According to a mean-field microkinetic model on RPBE//rev-vdW-DF2 (worse than guessing on published processes), thermal atomic layer deposition of rhodium on Rh(211) from rhodium acetylacetonate (Rh(acac)3) and O$_2$ (doses: 10 Pa for 2 s then 100 Pa for 10 s, with 5 s purges, acac: acetylacetonate) (remark: this model missed its lab check; every site acts as a step edge in the model; the model has no sink for the precursor's carbon, so any that stays limits growth; crowding rests on a rough rule; saturation is unsure, as dense layers rebuild the surface; etching; that may be false, as this functional puts deposition too far uphill; the outcome rests on a by-product's vapour pressure, which is very unsure; etching may be this functional's error) has a net Rh growth per cycle (400 °C) of -1.9 atoms/nm².